Calculations on an ordered monolayer of the amine C10H6F17N (R-NH2 → RNH2*, R = 1H,1H,2H,2H-perfluorodecyl) on clean θ-TaN(0001) (Ta-terminated) (coverage 3.84 molecules nm⁻², 2 per surface cell) with BEEF-vdW on rev-vdW-DF2 geometries (remark: not checked against measurements) yield a work function of the uncoated surface of 5.25 eV. With RPBE//r²SCAN+rVV10, we obtain for the etch step *AlF2 + *O + HF(g) + HF(g) → *AlF2-F + *O-H + HF(g) (HF splitting its H-F bond over AlF2 and O, with a second HF as the proton's relay) on fluorinated α-Al2O3(0001) slab with a terminal F density of 5.1 nm⁻² and a bridging F density of 5.1 nm⁻² (in-plane cell area of 1.37 nm²) (remark: not checked against measurements) a co-adsorption energy of both molecules before reaction (negative if bound) of -0.69 eV and a reaction energy (from the separated reactants to the separated products, at the best site found) of -0.28 eV. Calculations on the band of the antisymmetric C-H stretch of CH3 bonded to C (8 modes per cell) at the reacting site after the step O-SiMe3* + [AlMe2(OiPr)]2 → O-Al2Me3(OiPr)2* + SiMe4 (earlier: SiMe3(NMe2) binds at O-H and loses NMe2 as HNMe2) on α-cristobalite SiO2(101) with 4.9 single silanols per nm² (1.6 nm² cell) with DFT-PBEsol (remark: the product may have lower forms) yield a mean length of the stretching bonds of 1.103 Å. With HSE06 ΔSCF on r²SCAN+rVV10 geometries, we obtain for an S atom (bonded to H and C, and to Ga of the surface; donating an H bond to O) of intact adsorbed EtSH on bare β-Ga2O3(010) (coverage 0.73 per nm²) (remark: its lab check passed, but had no case like this; the surface is metastable, as it has a lower form; at best metastable, as a reacted form is lower) a core-level S 2p3/2 binding energy (from the vacuum level of the adsorbate-free surface, calibrated to one measured line) of 169.74 eV. Calculations on CO2* → CO* + O* on Ir(111) precovered with 7.8 × 10¹⁴ CO cm⁻² (A = 1.03 nm²) with RPBE//rev-vdW-DF2 (remark: not checked against measurements; the layer rearranges into a higher form than its reference, and a lower one may exist) yield a reaction energy (each species adsorbed separately) of 0.80 eV. Calculations on Mg on Hf's site next to N on O's site in HfZrO4 [Pc] (polar orthorhombic phase, Hf and Zr in alternate (001) planes, charge +2, at a 3-fold site of O, C1 symmetry, local vibrational mode: the highest of 2) with HSE06 at r²SCAN's lattice (remark: its lab check passed, but had no case like this) yield a harmonic wavenumber of 1214 cm-1. With r²SCAN+rVV10, we obtain for layered hexagonal phase of BeO with a magnesium cation fraction of 50%, constrained to stay flat (fully relaxed, single Be24Mg24O48 SQS) a mean Bader charge of Be of 1.76 e, a mean Bader charge of Mg of 1.74 e and a mean Bader charge of O of -1.75 e. With DFT-r2SCAN, we obtain for Sn substituting for Si at the (211) twin boundary in C11b WSi2 (one solute atom per 0.85 nm²) (remark: not checked against measurements) a segregation energy from a substitutional site in bulk WSi2 (negative if bound) (most stable site) of -1.15 eV. With DD-PBE0 on HSE06 geometries, we obtain for the vacancy–Nb complex (v_O–Nb_Hf) in monoclinic HfO2 [P21/c, no. 14] (charge +2, spin 1/2, on the O site with 3 Hf at a mean 2.08 Å, about C1 symmetry, nucleus: O with 3 Hf at 2.17 to 2.24 Å and 1 Nb at 2.18 Å, 2.18 Å from the atom with the most spin) an isotropic ¹⁷O hyperfine coupling a of -6.75 MHz, an axial ¹⁷O hyperfine coupling b (A∥ = a + 2b) of -2.29 MHz, a quadrupole coupling eQVzz/h of ¹⁷O of 0.57 MHz and a net spin on the atom (in its Voronoi cell) of 0.018 electrons. Calculations on diffusion of the interstitial N along the coincidence interface of Al3Sc(111) with N-terminated TiN(111) (coincidence-site match of 1:4 surface cells, θ = 0°, TiN strain -3.4%, -3.4%) with DFT-PBEsol (remark: the same calculation in r2SCAN missed its lab check; an idealized interface) yield a migration barrier (along [10-1]) of 0.21 eV, a migration barrier (along [-12-1]) of 0.21 eV, a migration barrier in the easiest direction minus the bulk's of -0.89 eV and a migration barrier in the easiest direction minus the bulk's, plus the segregation energy of -0.86 eV. With CCSD(T)//ωB97X-D3(BJ), we obtain for the reaction of VOCl3 with HI to form VOCl2I and HCl in the gas phase (remark: the same calculation in ωB97M-V missed its lab check on transition metals' reaction enthalpies) a reaction enthalpy at 298 K of -3.6 kJ/mol. With PBEsol with spin-orbit coupling, we obtain for Al2Se2Te quintuple layer of α-In2Se3 type (Te-Al-Se-Al-Se from the top) (relaxed from a polar starting structure with the fourfold-coordinated metal at the bottom and the sixfold-coordinated one on top) (remark: not checked against measurements; rough, as the gap is nearly or fully closed) a valence band maximum relative to the vacuum above (at Γ) of -4.836 eV and a conduction band minimum relative to the vacuum above (at Γ) of -4.813 eV.